First-principles data

[r²SCAN] Ag₂PbO₂ (silver plumbite) [C2/c, monoclinic], (201̄) facet, half a layer of PbO₂ termination above 2 Ag, PbO₂ and 2 Ag: surface energy = 0.74 J/m2